{"formula": "tin dioxide", "case": "(001)-oriented film, t ≈ 8 Å, outermost Sn atoms replaced with Si", "xc": "PBEsol", "calculated band gap E_g [eV]": 0.62}
{"formula": "FeTi2S4", "sg": "C2/m, no. 12", "case": "(001) face, 5.0 Å slab", "xc": "PBE", "remark": "doubtful", "calculated band gap E_g [eV]": 0.00}